DFT results

amorphous oxide of Ga and Zn in the atomic ratio 1:2, O atom (bonded to 1 Ga and 2 Zn; 3.94 Å from the defect) at an O vacancy (charge +2; the missing O was bonded to 1 Ga and 2 Zn; nearest metals Zn at 2.4 Å, Ga at 2.4 Å, Zn at 3.0 Å, Zn at 3.2 Å and Zn at 3.5 Å); r²SCAN (remark: not checked against measurements; a learned potential made the glass; without the cell's charged background, about 0.2 eV higher per unit of positive charge; with the core hole its sign may differ); initial-state O 1s binding-energy shift (relative to its element's mean in the defect-free film): -0.73 eV; initial-state O 1s binding-energy shift (relative to the same atom without the defect): -0.27 eV
amorphous phase of In-Ga-Zn-O with 3:1:1 cation stoichiometry, O atom (bonded to 3 In; to 3 In and 1 Ga without the defect; 1.97 Å from the defect) at an O vacancy (charge +2; the missing O was bonded to 2 In and 1 Ga; nearest metals Ga at 2.1 Å, In at 2.2 Å, In at 2.3 Å, In at 3.2 Å and Zn at 3.3 Å); r²SCAN (remark: not checked against measurements; a learned potential made the glass; includes a lasting rearrangement of the glass; without the cell's charged background, about 0.2 eV higher per unit of positive charge; with the core hole its sign may differ); initial-state O 1s binding-energy shift (relative to its element's mean in the defect-free film): -0.11 eV; initial-state O 1s binding-energy shift (relative to the same atom without the defect): -0.12 eV
amorphous phase of In-Ga-Zn-O with 2:1:1 cation stoichiometry, O atom (bonded to 1 In and 2 Ga; 3.46 Å from the defect) at an O vacancy with one H 2.3 Å away (charge -1; as H on metal; the missing O was bonded to 1 In, 1 Ga and 1 Zn; the metals nearest to the vacant site are Ga at 1.6 Å, In at 1.8 Å, Zn at 2.6 Å, Zn at 2.9 Å and Ga at 3.4 Å); r²SCAN (remark: not checked against measurements; a learned potential made the glass; metals trap two of the electrons, and in HSE06 such forms are almost never as stable as charge +1; without the cell's charged background, about 0.2 eV higher per unit of positive charge; with the core hole its sign may differ); initial-state O 1s binding-energy shift (relative to its element's mean in the defect-free film): 0.46 eV; initial-state O 1s binding-energy shift (relative to the same atom without the defect): 0.04 eV
amorphous In-Zn oxide (In:Zn = 2:1), O atom (bonded to 3 In; 3.64 Å from the defect) at an O vacancy holding one H (charge +1; as H on metal; the missing O was bonded to 3 In; nearest metals In at 2.0 Å, In at 2.3 Å, In at 3.4 Å, In at 3.6 Å and In at 3.8 Å); r²SCAN (remark: not checked against measurements; a learned potential made the glass; without the cell's charged background, about 0.2 eV higher per unit of positive charge; with the core hole its sign may differ); initial-state O 1s binding-energy shift (relative to its element's mean in the defect-free film): -0.63 eV; initial-state O 1s binding-energy shift (relative to the same atom without the defect): -0.07 eV
amorphous oxide of Ga and Zn in the atomic ratio 1:1, O atom (bonded to 1 Ga and 3 Zn; 3.87 Å from the defect) at an O vacancy holding one H (charge +1; as H on metal; the missing O was bonded to 1 Ga and 3 Zn; nearest metals Zn at 1.7 Å, Zn at 2.0 Å, Ga at 2.1 Å, Zn at 2.9 Å and Ga at 3.4 Å); r²SCAN (remark: not checked against measurements; a learned potential made the glass; without the cell's charged background, about 0.2 eV higher per unit of positive charge; with the core hole its sign may differ); initial-state O 1s binding-energy shift (relative to its element's mean in the defect-free film): 0.19 eV; initial-state O 1s binding-energy shift (relative to the same atom without the defect): -0.16 eV
amorphous phase of In-Ga-Zn-O with 2:1:3 cation stoichiometry, O atom (bonded to 1 In and 2 Ga; 3.00 Å from the defect) at an O vacancy holding two H (charge 0; as two H on metals; the missing O was bonded to 1 Ga and 3 Zn; nearest metals Zn at 1.9 Å, Zn at 2.0 Å, Zn at 2.5 Å, Ga at 3.2 Å and Zn at 3.3 Å); r²SCAN (remark: not checked against measurements; a learned potential made the glass; with the core hole its sign may differ); initial-state O 1s binding-energy shift (relative to its element's mean in the defect-free film): -0.11 eV; initial-state O 1s binding-energy shift (relative to the same atom without the defect): -0.21 eV
amorphous phase of In-Ga-Zn-O with 2:3:1 cation stoichiometry, O atom (bonded to 3 In and 1 Zn; 3.23 Å from the defect) at an O vacancy (charge 0; the missing O was bonded to 1 In and 2 Ga; nearest metals In at 1.6 Å, Ga at 1.8 Å, Ga at 2.1 Å, In at 2.9 Å and In at 3.6 Å); r²SCAN (remark: not checked against measurements; a learned potential made the glass; with the core hole its sign may differ); initial-state O 1s binding-energy shift (relative to its element's mean in the defect-free film): -0.30 eV; initial-state O 1s binding-energy shift (relative to the same atom without the defect): -0.01 eV
am-In2O3, O atom (bonded to 4 In; 3.36 Å from the defect) at an O vacancy (charge 0; the missing O was bonded to 4 In; nearest metals In at 2.0 Å, In at 2.1 Å, In at 2.3 Å, In at 2.8 Å and In at 3.4 Å); r²SCAN (remark: not checked against measurements; a learned potential made the glass; the structure isn't a minimum in HSE06; it may ionize in a larger cell; with the core hole its sign may differ); initial-state O 1s binding-energy shift (relative to its element's mean in the defect-free film): 0.01 eV; initial-state O 1s binding-energy shift (relative to the same atom without the defect): -0.12 eV
amorphous phase of In-Ga-Zn-O with 1:3:6 cation stoichiometry, O atom (bonded to 1 Ga and 2 Zn; 3.99 Å from the defect) at interstitial H (charge +1; as a hydroxyl; nearest metals Zn at 2.4 Å, Zn at 2.4 Å, Zn at 2.6 Å, Ga at 2.8 Å and Zn at 2.8 Å); r²SCAN (remark: not checked against measurements; a learned potential made the glass; includes a lasting rearrangement of the glass; without the cell's charged background, about 0.2 eV higher per unit of positive charge; with the core hole its sign may differ); initial-state O 1s binding-energy shift (relative to its element's mean in the defect-free film): -0.15 eV; initial-state O 1s binding-energy shift (relative to the same atom without the defect): 0.11 eV
amorphous oxide of Ga and Zn in the atomic ratio 2:1, O atom (bonded to 2 Ga and 2 Zn; 2.98 Å from the defect) at an O vacancy holding one H (charge -1; as H on metal; the missing O was bonded to 3 Ga; nearest metals Ga at 1.2 Å, Ga at 1.8 Å, Ga at 2.8 Å, Ga at 2.9 Å and Zn at 3.5 Å); r²SCAN (remark: not checked against measurements; a learned potential made the glass; metals trap two of the electrons; without the cell's charged background, about 0.2 eV higher per unit of positive charge; with the core hole its sign may differ); initial-state O 1s binding-energy shift (relative to its element's mean in the defect-free film): -0.19 eV; initial-state O 1s binding-energy shift (relative to the same atom without the defect): -0.31 eV
amorphous oxide of In and Zn in the atomic ratio 1:1, O atom (bonded to 4 In; 3.75 Å from the defect) at interstitial H (charge +1; as a hydroxyl; nearest metals In at 2.6 Å, Zn at 2.6 Å, In at 2.6 Å, In at 2.7 Å and In at 3.2 Å); r²SCAN (remark: not checked against measurements; a learned potential made the glass; without the cell's charged background, about 0.2 eV higher per unit of positive charge; with the core hole its sign may differ); initial-state O 1s binding-energy shift (relative to its element's mean in the defect-free film): -0.07 eV; initial-state O 1s binding-energy shift (relative to the same atom without the defect): -0.26 eV
amorphous phase of In-Ga-Zn-O with 5:1:3 cation stoichiometry, O atom (bonded to 1 In and 2 Zn; 3.34 Å from the defect) at an O vacancy with one H 3.8 Å away (charge -1; as H on metal; the missing O was bonded to 1 Ga and 2 Zn; the metals nearest to the vacant site are In at 1.6 Å, In at 1.8 Å, Zn at 1.9 Å, Zn at 3.5 Å and In at 3.6 Å); r²SCAN (remark: not checked against measurements; a learned potential made the glass; it may ionize in a larger cell; metals trap two of the electrons, and in HSE06 such forms are almost never as stable as charge +1; without the cell's charged background, about 0.2 eV higher per unit of positive charge; with the core hole its sign may differ); initial-state O 1s binding-energy shift (relative to its element's mean in the defect-free film): -0.66 eV; initial-state O 1s binding-energy shift (relative to the same atom without the defect): -0.08 eV
amorphous In-Ga oxide (In:Ga = 3:1), O atom (bonded to 2 In and 1 Ga; 3.01 Å from the defect) at interstitial H (charge +1; as a hydroxyl; nearest metals Ga at 2.4 Å, In at 2.6 Å, In at 2.7 Å, In at 3.4 Å and In at 3.6 Å); r²SCAN (remark: not checked against measurements; a learned potential made the glass; without the cell's charged background, about 0.2 eV higher per unit of positive charge; with the core hole its sign may differ); initial-state O 1s binding-energy shift (relative to its element's mean in the defect-free film): 0.36 eV; initial-state O 1s binding-energy shift (relative to the same atom without the defect): 0.40 eV
amorphous oxide of In and Ga in the atomic ratio 1:2, O atom (bonded to 3 Ga; 3.54 Å from the defect) at an O vacancy (charge +2; the missing O was bonded to 3 Ga; nearest metals Ga at 1.9 Å, Ga at 2.1 Å, Ga at 2.4 Å, Ga at 3.1 Å and In at 3.3 Å); r²SCAN (remark: not checked against measurements; a learned potential made the glass; without the cell's charged background, about 0.2 eV higher per unit of positive charge; with the core hole its sign may differ); initial-state O 1s binding-energy shift (relative to its element's mean in the defect-free film): -0.08 eV; initial-state O 1s binding-energy shift (relative to the same atom without the defect): -0.09 eV
amorphous oxide of In and Ga in the atomic ratio 1:5, O atom (bonded to 3 Ga; 3.46 Å from the defect) at interstitial H (charge -1; as a hydroxyl; nearest metals Ga at 2.2 Å, Ga at 2.3 Å, Ga at 2.3 Å, Ga at 2.6 Å and Ga at 2.7 Å); r²SCAN (remark: not checked against measurements; a learned potential made the glass; metals trap two of the electrons, and in HSE06 such forms are almost never as stable as charge +1; includes a lasting rearrangement of the glass; without the cell's charged background, about 0.2 eV higher per unit of positive charge; with the core hole its sign may differ); initial-state O 1s binding-energy shift (relative to its element's mean in the defect-free film): -0.46 eV; initial-state O 1s binding-energy shift (relative to the same atom without the defect): -0.28 eV
am-Ga2O3, O atom (neighbours Ga at 1.83 Å (which has 4 O), Ga at 1.88 Å (4 O), Ga at 2.02 Å (4 O); H at 2.23 Å; 2.1 Å from the defect) at an O vacancy holding one H (charge +1; as H on metal; the missing O was bonded to 3 Ga; nearest metals Ga at 1.7 Å, Ga at 1.9 Å, Ga at 2.3 Å, Ga at 3.0 Å and Ga at 3.7 Å); r²SCAN (remark: not checked against measurements; a learned potential made the glass; without the cell's charged background, about 0.2 eV higher per unit of positive charge; with the core hole its sign may differ); initial-state O 1s binding-energy shift (relative to its element's mean in the defect-free film): 0.32 eV; initial-state O 1s binding-energy shift (relative to the same atom without the defect): 0.87 eV
amorphous In-Ga-Zn oxide (In:Ga:Zn = 10:1:1), O atom (neighbours In at 2.12 Å (which has 6 O), In at 2.15 Å (5 O), In at 2.20 Å (6 O), In at 2.27 Å (5 O)), defect-free, quenched sample 7; r²SCAN (remark: not checked against measurements; a learned potential made the glass); initial-state O 1s binding-energy shift (relative to its element's mean in the defect-free film): -0.05 eV
amorphous oxide of Ga and Zn in the atomic ratio 1:5, O atom (bonded to 1 Ga and 3 Zn; 2.95 Å from the defect) at an O vacancy (charge +2; the missing O was bonded to 1 Ga and 3 Zn; nearest metals Zn at 2.3 Å, Zn at 2.4 Å, Zn at 2.5 Å, Ga at 3.1 Å and Zn at 3.4 Å); r²SCAN (remark: not checked against measurements; a learned potential made the glass; includes a lasting rearrangement of the glass; without the cell's charged background, about 0.2 eV higher per unit of positive charge; with the core hole its sign may differ); initial-state O 1s binding-energy shift (relative to its element's mean in the defect-free film): 0.45 eV; initial-state O 1s binding-energy shift (relative to the same atom without the defect): 0.26 eV
amorphous phase of In-Ga-Zn-O with 1:2:1 cation stoichiometry, O atom (bonded to 1 In, 2 Ga and 1 Zn; 2.98 Å from the defect) at interstitial H (charge -1; as H on metal; nearest metals Ga at 1.5 Å, Ga at 2.6 Å, Ga at 2.8 Å, Ga at 3.4 Å and Zn at 3.4 Å); r²SCAN (remark: not checked against measurements; a learned potential made the glass; usually not the lowest form at this charge; includes a lasting rearrangement of the glass; without the cell's charged background, about 0.2 eV higher per unit of positive charge; with the core hole its sign may differ); initial-state O 1s binding-energy shift (relative to its element's mean in the defect-free film): 0.01 eV; initial-state O 1s binding-energy shift (relative to the same atom without the defect): 0.28 eV
amorphous oxide of Ga and Zn in the atomic ratio 5:1, O atom (bonded to 3 Ga; 2.70 Å from the defect) at an O vacancy (charge 0; the missing O was bonded to 3 Ga; nearest metals Ga at 1.4 Å, Ga at 1.6 Å, Ga at 2.6 Å, Ga at 3.3 Å and Ga at 3.3 Å); r²SCAN (remark: not checked against measurements; a learned potential made the glass; includes a lasting rearrangement of the glass; with the core hole its sign may differ); initial-state O 1s binding-energy shift (relative to its element's mean in the defect-free film): 0.11 eV; initial-state O 1s binding-energy shift (relative to the same atom without the defect): 0.09 eV
underdense amorphous InGaZnO4 of density 5.24 g/cm³, O atom (bonded to 2 In, 1 Ga and 1 Zn; 2.78 Å from the defect) at an O vacancy holding one H (charge -1; as H on metal; the missing O was bonded to 1 In, 1 Ga and 1 Zn; nearest metals Ga at 1.5 Å, Zn at 1.7 Å, In at 2.3 Å, Zn at 3.0 Å and Zn at 3.3 Å); r²SCAN (remark: not checked against measurements; a learned potential made the glass; it may ionize in a larger cell; metals trap two of the electrons, and in HSE06 such forms are almost never as stable as charge +1; without the cell's charged background, about 0.2 eV higher per unit of positive charge; with the core hole its sign may differ); initial-state O 1s binding-energy shift (relative to its element's mean in the defect-free film): -0.32 eV; initial-state O 1s binding-energy shift (relative to the same atom without the defect): -0.42 eV
amorphous oxide of In and Zn in the atomic ratio 1:2, O atom (bonded to 1 In and 3 Zn; to 1 In and 2 Zn without the defect; 2.28 Å from the defect) at interstitial H (charge -1; as H on metal; nearest metals Zn at 1.6 Å, In at 1.9 Å, Zn at 2.1 Å, Zn at 2.6 Å and Zn at 3.2 Å); r²SCAN (remark: not checked against measurements; a learned potential made the glass; usually not the lowest form at this charge; without the cell's charged background, about 0.2 eV higher per unit of positive charge; with the core hole its sign may differ); initial-state O 1s binding-energy shift (relative to its element's mean in the defect-free film): -0.30 eV; initial-state O 1s binding-energy shift (relative to the same atom without the defect): 0.01 eV
amorphous phase of In-Ga-Zn-O with 1:4:1 cation stoichiometry, O atom (bonded to 1 In and 2 Ga; 3.49 Å from the defect) at an O vacancy (charge 0; the missing O was bonded to 3 Ga; nearest metals Ga at 1.4 Å, Ga at 1.7 Å, Ga at 2.4 Å, Ga at 3.5 Å and In at 3.6 Å); r²SCAN (remark: not checked against measurements; a learned potential made the glass; with the core hole its sign may differ); initial-state O 1s binding-energy shift (relative to its element's mean in the defect-free film): 0.07 eV; initial-state O 1s binding-energy shift (relative to the same atom without the defect): 0.01 eV
amorphous phase of In-Ga-Zn-O with 1:1:4 cation stoichiometry, O atom (bonded to 1 In, 1 Ga and 2 Zn; 3.05 Å from the defect) at an O vacancy with one H 3.0 Å away (charge -1; as H on metal; the missing O was bonded to 1 In and 2 Zn; the metals nearest to the vacant site are In at 1.5 Å, Zn at 1.7 Å, Zn at 2.6 Å, Ga at 3.1 Å and Zn at 3.1 Å); r²SCAN (remark: not checked against measurements; a learned potential made the glass; metals trap two of the electrons, and in HSE06 such forms are almost never as stable as charge +1; without the cell's charged background, about 0.2 eV higher per unit of positive charge; with the core hole its sign may differ); initial-state O 1s binding-energy shift (relative to its element's mean in the defect-free film): 0.60 eV; initial-state O 1s binding-energy shift (relative to the same atom without the defect): -0.14 eV
amorphous phase of In-Ga-Zn-O with 3:2:1 cation stoichiometry, O atom (bonded to 1 In and 2 Ga; 2.39 Å from the defect) at an O vacancy (charge +2; the missing O was bonded to 1 In and 2 Ga; nearest metals Ga at 1.7 Å, In at 2.3 Å, Ga at 2.9 Å, Ga at 3.0 Å and In at 3.5 Å); r²SCAN (remark: not checked against measurements; a learned potential made the glass; without the cell's charged background, about 0.2 eV higher per unit of positive charge; with the core hole its sign may differ); initial-state O 1s binding-energy shift (relative to its element's mean in the defect-free film): 0.62 eV; initial-state O 1s binding-energy shift (relative to the same atom without the defect): 0.22 eV
amorphous oxide of In and Ga in the atomic ratio 2:1, O atom (bonded to 4 In; to 4 In and 1 Ga without the defect; 2.57 Å from the defect) at an O vacancy holding two H (charge 0; as two H on metals; the missing O was bonded to 1 In and 2 Ga; nearest metals Ga at 2.0 Å, Ga at 2.1 Å, In at 2.4 Å, In at 2.9 Å and Ga at 3.6 Å); r²SCAN (remark: not checked against measurements; a learned potential made the glass; with the core hole its sign may differ); initial-state O 1s binding-energy shift (relative to its element's mean in the defect-free film): -0.55 eV; initial-state O 1s binding-energy shift (relative to the same atom without the defect): -0.12 eV
amorphous oxide of In and Ga in the atomic ratio 1:1, O atom (bonded to 1 In and 2 Ga; 1.54 Å from the defect) at interstitial H (charge -1; as a hydroxyl; nearest metals Ga at 2.5 Å, In at 2.5 Å, In at 2.7 Å, In at 2.7 Å and In at 2.8 Å); r²SCAN (remark: not checked against measurements; a learned potential made the glass; it may ionize in a larger cell; metals trap two of the electrons, and in HSE06 such forms are almost never as stable as charge +1; includes a lasting rearrangement of the glass; without the cell's charged background, about 0.2 eV higher per unit of positive charge; with the core hole its sign may differ); initial-state O 1s binding-energy shift (relative to its element's mean in the defect-free film): -0.03 eV; initial-state O 1s binding-energy shift (relative to the same atom without the defect): 0.23 eV
amorphous oxide of In and Zn in the atomic ratio 1:5, O atom (bonded to 4 Zn; 3.84 Å from the defect) at interstitial H (charge -1; as H on metal; nearest metals In at 1.8 Å, Zn at 2.7 Å, In at 2.8 Å, Zn at 2.9 Å and Zn at 2.9 Å); r²SCAN (remark: not checked against measurements; a learned potential made the glass; usually not the lowest form at this charge; includes a lasting rearrangement of the glass; without the cell's charged background, about 0.2 eV higher per unit of positive charge; with the core hole its sign may differ); initial-state O 1s binding-energy shift (relative to its element's mean in the defect-free film): 0.16 eV; initial-state O 1s binding-energy shift (relative to the same atom without the defect): 0.06 eV
amorphous phase of In-Ga-Zn-O with 1:3:2 cation stoichiometry, O atom (bonded to 1 In and 3 Zn; 2.80 Å from the defect) at an O vacancy holding two H (charge 0; as two H on metals; the missing O was bonded to 1 Ga and 3 Zn; nearest metals Zn at 1.7 Å, Zn at 2.0 Å, Ga at 2.3 Å, Zn at 2.9 Å and Ga at 3.2 Å); r²SCAN (remark: not checked against measurements; a learned potential made the glass; with the core hole its sign may differ); initial-state O 1s binding-energy shift (relative to its element's mean in the defect-free film): -0.35 eV; initial-state O 1s binding-energy shift (relative to the same atom without the defect): -0.22 eV
amorphous oxide of In and Zn in the atomic ratio 5:1, O atom (bonded to 4 In; 2.97 Å from the defect) at interstitial H (charge -1; as a hydroxyl; nearest metals Zn at 2.3 Å, Zn at 2.6 Å, In at 2.7 Å, In at 2.7 Å and In at 3.0 Å); r²SCAN (remark: not checked against measurements; a learned potential made the glass; it may ionize in a larger cell; metals trap two of the electrons, and in HSE06 such forms are almost never as stable as charge +1; includes a lasting rearrangement of the glass; without the cell's charged background, about 0.2 eV higher per unit of positive charge; with the core hole its sign may differ); initial-state O 1s binding-energy shift (relative to its element's mean in the defect-free film): 0.61 eV; initial-state O 1s binding-energy shift (relative to the same atom without the defect): -0.05 eV